Computed values

Compound & Symmetry & Functional & Formation energy from the elements [eV/atom] \\
\hline
Cd$_{2}$Ge$_{2}$AsP$_{3}$ & C2, no. 5 & DFT-r2SCAN & -0.2 \\